DFT results

r2SCAN+rVV10 run on BaLa2Se4 (space group Pnma, orthorhombic) finished: rms vibrational amplitude of Ba in the a direction at 298 K = 0.106 Å, u_rms(Ba) along b at 298 K = 0.097 Å, root-mean-square displacement of barium along the c axis at 298 K = 0.106 Å, rms vibrational amplitude of La in the a direction at 298 K = 0.099 Å, u_rms(La) along b at 298 K = 0.086 Å, root-mean-square displacement of lanthanum along the c axis at 298 K = 0.100 Å
r2SCAN run on Ca3CuRhO6 (space group C2/c) finished: rms vibrational amplitude of Ca in the a direction at 298 K = 0.081 Å, u_rms(Ca) along b at 298 K = 0.082 Å, root-mean-square displacement of calcium along the c axis at 298 K = 0.079 Å, rms vibrational amplitude of Cu in the a direction at 298 K = 0.071 Å, u_rms(Cu) along b at 298 K = 0.092 Å, root-mean-square displacement of copper along the c axis at 298 K = 0.069 Å